r2SCAN with semicore states predicts that an O atom (bonded to 2 In and 1 Ga at 1.84 to 2.18 Å) in amorphous InGaZnO$_{4}$ generated with a cooling rate of 3 K/ps (defect-free, quenched sample 7) (remark: such values missed their lab check; a learned potential made the glass) has a quadrupole coupling C_Q of ¹⁷O of 4.16 MHz.